{"compound": "Y2FeCo3Si4", "space_group": "P-4m2", "method": "DFT-PBEsol", "DOS within ~0.4 eV of EF [states/eV per atom]": 0.604}
{"compound": "NiAs-type AlAs", "system": "silicon dopant on an aluminum site, substituted fraction x = 1/18", "method": "DFT-PBEsol", "DOS within ~0.4 eV of EF [states/eV per atom]": 0.224}
{"compound": "tetragonal Ca8Bi5S", "space_group": "I-4", "method": "DFT (LDA)", "DOS within ~0.4 eV of EF [states/eV per atom]": 0.389}
{"compound": "V2MoFe", "space_group": "P4/mmm", "method": "DFT-PBEsol", "DOS within ~0.4 eV of EF [states/eV per atom]": 0.868}
{"compound": "kotulskite (PdTe)", "system": "chlorine dopant on a tellurium site, substituted fraction x = 1/16", "method": "DFT-HSE06", "DOS within ~0.4 eV of EF [states/eV per atom]": 0.418}
{"compound": "tetragonal Ta2MoAlN2", "space_group": "P4/nmm", "system": "iron dopant on an aluminum site, substituted fraction x = 1/8", "method": "DFT-HSE06", "DOS within ~0.4 eV of EF [states/eV per atom]": 0.209}
{"compound": "Ta2Si", "space_group": "I4/mcm", "system": "Ir substituting for Si, 1 in 8", "method": "BEEF-vdW", "DOS within ~0.4 eV of EF [states/eV per atom]": 0.604}
{"compound": "Mg2ZrPt3", "space_group": "P4/mmm", "method": "mBEEF", "DOS within ~0.4 eV of EF [states/eV per atom]": 0.475}
{"compound": "hexagonal Y8Ru", "space_group": "P-62m", "system": "neutral ruthenium interstitial, calculated in a cell of 27 atoms", "method": "DFT-r2SCAN", "DOS within ~0.4 eV of EF [states/eV per atom]": 1.127}
{"compound": "rhombohedral Au2AgSn4", "space_group": "R-3m", "system": "gallium dopant on a tin site (4-fold site), x_Ga = 6.25%", "method": "DFT (LDA)", "DOS within ~0.4 eV of EF [states/eV per atom]": 0.392}
{"compound": "BaMg6Zn4", "space_group": "P-6m2", "system": "neutral Mg interstitial, 33-atom cell", "method": "DFT-HSE06", "DOS within ~0.4 eV of EF [states/eV per atom]": 0.319}
{"compound": "monoclinic Ge5Si2C", "space_group": "Pm", "system": "neutral interstitial fluorine, calculated in a cell of 32 atoms", "method": "v2-sregTM", "DOS within ~0.4 eV of EF [states/eV per atom]": 0.137}
{"compound": "D022 TiAl3", "space_group": "I4/mmm", "system": "bismuth dopant on an aluminum site (site 2 of 2), substituted fraction x = 1/27", "method": "DFT-HSE06", "DOS within ~0.4 eV of EF [states/eV per atom]": 0.300}
{"compound": "tetragonal RhNiP", "space_group": "P4/nmm", "system": "gold dopant on a nickel site, substituted fraction x = 1/8", "method": "DFT-HSE06", "DOS within ~0.4 eV of EF [states/eV per atom]": 0.166}
{"compound": "tetragonal MoSiC2", "space_group": "P-4m2", "method": "DFT-PBEsol", "DOS within ~0.4 eV of EF [states/eV per atom]": 0.635}
{"compound": "cubic TiVFeCo", "space_group": "F-43m", "system": "scandium dopant on a titanium site, substituted fraction x = 1/8", "method": "DFT-r2SCAN", "remark": "doubtful", "DOS within ~0.4 eV of EF [states/eV per atom]": 0.769, "spin polarization near EF [%]": 43.91, "net spin magnetic moment per cell [μB]": 12.76, "largest on-site spin moment [μB]": 1.741}